First-principles data

Q: What does r2SCAN give for tetragonal ZnFe<sub>2</sub>MnN (P4/mmm) (-1% biaxial strain in the (110) plane)?
A: The total magnetic moment per atom is 1.62 μB/atom.